DFT results

At the HSE06 hybrid DFT level, PbBi₆O₄(PO₄)₄ [P1̄] shows a formation energy per atom of -1.8 eV atom⁻¹.